Crystal; Symmetry; Case; Method; Remark; Highest Γ-point phonon frequency [cm⁻¹]
tetragonal Y2Lu3Mg; P4/mmm; -; vdW-DF2; without LO-TO splitting; 194
orthorhombic GaAl2Ag3Sc3Li3; Imm2; -; PET-MAD-S 1.6 (machine-learned potential); without LO-TO splitting; 388
BaZrAsPO8; Cm; -0.8% biaxial strain in the (001) plane; DFT (PBEsol); without LO-TO splitting; 1125
orthorhombic ordered AlAs0.75Sb0.25; Pmm2; -; GFN1-xTB (tight binding); without LO-TO splitting; 358
rhombohedral ordered Cd0.4Mg0.6S0.4Te0.6; R3m; -; AM05; without LO-TO splitting; 309
trigonal In2BSb3; P3m1; -; r2SCAN meta-GGA; without LO-TO splitting; 543
Ga4GeSb2Se; I-42m; -; r2SCAN meta-GGA; without LO-TO splitting; 265
rhombohedral InNaTe2; R-3m; -; PBEsol+D3(BJ); without LO-TO splitting; 176
BSiAsN4; R3; -; MACE-MPA-0 (machine-learned potential); without LO-TO splitting; 967
orthorhombic ordered Sc0.25Ga0.25Al0.5N; Cmmm; at 16 gigapascals; r2SCAN meta-GGA; without LO-TO splitting; 820
BSe; Fmm2; -; rev-vdW-DF2; without LO-TO splitting; 989
monoclinic ordered Si0.5Ge0.125Sn0.375; P2; -1.2% [001] uniaxial strain; r2SCAN meta-GGA; without LO-TO splitting; 423
tetragonal ZnAu2GeTe4; I-4; -; DFT (PBEsol); without LO-TO splitting; 206
orthorhombic ZnY; Cmcm; -; DFT (PBEsol); without LO-TO splitting; 192
tetragonal ordered BaAl2Si1.5Sn0.5; P-4m2; -; PET-MAD-S 1.6 (machine-learned potential); without LO-TO splitting; 314
MgGeP2; I-42d; +1.6% uniaxial strain along [001]; r2SCAN+D3(BJ); without LO-TO splitting; 396